PET-MAD-S 1.6 (machine-learned potential) predicts that PtAu (Cmmm) has a mean atomic volume of 16.5 Å^3/atom.

DFT (PBEsol) gives the orthorhombic BeSiN2 (010) surface (Pna21) (14.4 Å thick layer) an E_surf of 2.59 J/m².

vdW-DF2 predicts that the (110) surface of Pt4PdAu (P4/mmm) (7.9 Å film) has a work function φ of 5.90 eV.

MS1 predicts that the Mg6MnGa2 (10-10) surface (P-62m) (13.9 Å thick layer) (remark: not the ground state; doubtful) has a spin polarization P close to the Fermi level of -22.37 %.

DFT-LDA predicts that Zr5Ru (P4/mmm) (remark: doubtful: it includes the strain energy of another functional's geometry) has an E_form of -0.18 eV/atom.

DFT-LDA predicts that Ge substituting for As (next to 3 Al and 1 In) in In4Al3As7 (Imm2) (1 in 14) has a calculated highest occupied to lowest unoccupied eigenvalue gap of 0.000 eV.

DFT (PBEsol) predicts that the (100) surface of Rb3AuSn4 (Pmmn) (7.1 Å film) has an IP of 3.00 eV.

r2SCAN meta-GGA predicts that Pt3B (P6322) has a unit cell dimension a of 5.045 angstrom and a c lattice constant of 4.972 angstrom.

HSE06 hybrid DFT predicts that the Rb2PtH6 (110) surface (Fm-3m) (11.9 Å thick layer) has a slab thickness d between the centres of the outermost atoms of 11.17 angstrom and a minimum atomic pair distance r_min of 1.625 angstrom.

DFT (PBEsol) predicts that O substituting for N (site 2 of 3) in α-P3N5 (C2/c) (1 in 20) has a substitution energy E_sub of -0.14 eV.

HSE06 hybrid DFT predicts that the Sc2SbBi (010) surface (Pbcm) (3.6 Å thick layer) has an EA of 4.51 eV.

r2SCAN+rVV10 predicts that a neutral Co-on-Zn antisite defect in ScCo4Zn (F-43m) (24-atom supercell) has an electronic density of states near the Fermi level (within about 0.4 eV) of 0.898 states/eV per atom, a spin polarization P close to the Fermi level of -57.05 %, a net μ_spin per cell of 25.48 Bohr magnetons and a largest atomic spin magnetic moment of 1.899 Bohr magnetons.